r2SCAN run on hexagonal GeNiZr (No. 189) finished: density = 7.91 g/cm^3, E_hull (compound itself excluded from the hull) = 157 meV atom⁻¹, cohesive energy = 5.44 eV/atom, density of states at the Fermi energy = 0.24 per eV per atom
r2SCAN run on monoclinic AlCa2Ir2 (No. 15) finished: density = 7.85 g/cm^3, E_hull (compound itself excluded from the hull) = -40 meV atom⁻¹, cohesive energy = 5.08 eV/atom, density of states at the Fermi energy = 0.48 per eV per atom
r2SCAN run on rhombohedral NaSe8Zr4 (No. 166) finished: density = 4.75 g/cm^3, E_hull (compound itself excluded from the hull) = -8 meV atom⁻¹, cohesive energy = 4.98 eV/atom, density of states at the Fermi energy = 0.38 per eV per atom
r2SCAN run on La3PtSn (Pnma) finished: density = 7.73 g/cm^3, E_hull (compound itself excluded from the hull) = 17 meV atom⁻¹, cohesive energy = 5.12 eV/atom, density of states at the Fermi energy = 0.82 per eV per atom
r2SCAN run on orthorhombic AlCoSc (No. 63) finished: density = 4.67 g/cm^3, E_hull (compound itself excluded from the hull) = 21 meV atom⁻¹, cohesive energy = 4.57 eV/atom, density of states at the Fermi energy = 0.53 per eV per atom
r2SCAN run on tetragonal As2Ni4Ti (No. 136) finished: density = 8.12 g/cm^3, E_hull (compound itself excluded from the hull) = 43 meV atom⁻¹, cohesive energy = 4.58 eV/atom, density of states at the Fermi energy = 0.72 per eV per atom
r2SCAN run on YPd8Cu4 (I4/mmm) finished: density = 10.26 g/cm^3, E_hull (compound itself excluded from the hull) = 12 meV atom⁻¹, cohesive energy = 4.37 eV/atom, density of states at the Fermi energy = 0.41 per eV per atom
r²SCAN+U run on rhombohedral Mo2O3 (molybdenum(III) oxide) (No. 167) finished: density = 6.62 g/cm^3, E_hull (compound itself excluded from the hull) = -79 meV atom⁻¹